First-principles data

* SrPt<sub>2</sub>CuGa (No. 119): DFT-r2SCAN lattice constant a 4.213 Å, lattice constant c 10.91 Å, density 10.48 g/cm³, mean distance to the nearest neighbour 2.681 Å, shortest distance between two atoms 2.537 Å
* discandium carbide (Sc<sub>2</sub>C) (No. 164), point defect Ag<sub>Sc</sub>, 12.5% Ag doping: DFT-r2SCAN lattice constant a 3.306 Å, lattice constant c 5.549 Å, mean distance from the doped site to its 3 nearest neighbours 2.415 Å, change in volume per atom -3.043 %
* LaPdZn<sub>2</sub>Si (No. 44): DFT-r2SCAN lattice constant a 4.265 Å, lattice constant b 4.336 Å, lattice constant c 10.17 Å, density 7.133 g/cm³, mean distance to the nearest neighbour 2.615 Å, shortest distance between two atoms 2.450 Å
* calcium orthovanadate (Ca<sub>3</sub>V<sub>2</sub>O<sub>8</sub>) (No. 12), point defect Ge<sub>V</sub>, 1 in every 8 substituted: DFT-HSE06 lattice constant a 10.06 Å, lattice constant b 5.528 Å, lattice constant c 6.745 Å, mean distance from the doped site to its 4 nearest neighbours 1.755 Å, change in volume per atom 0.864 %
* MgRhSb (No. 216): DFT-r2SCAN lattice constant a 6.202 Å
* CsCuC<sub>2</sub> (No. 131), point defect N<sub>C</sub>, 1 in every 16 substituted: DFT-r2SCAN lattice constant a 4.882 Å, lattice constant c 9.295 Å, mean distance from the doped site to its nearest neighbour 1.193 Å, change in volume per atom -1.043 %
* Zr<sub>8</sub>Ni<sub>3</sub>Au (No. 21), point defect Pt<sub>Ni</sub> (site 1 of 3), 1 in every 9 substituted: DFT-r2SCAN lattice constant a 5.274 Å, lattice constant b 9.429 Å, lattice constant c 9.267 Å, mean distance from the doped site to its 10 nearest neighbours 2.797 Å, change in volume per atom 0.834 %
* BaZrAs2O8 (C2/m), Ge substituting for As, 1 in 8: DFT-HSE06 lattice constant a 8.883 Å, lattice constant b 5.601 Å, lattice constant c 7.921 Å, mean distance from the doped site to its 4 nearest neighbours 1.749 Å, change in volume per atom 0.773 %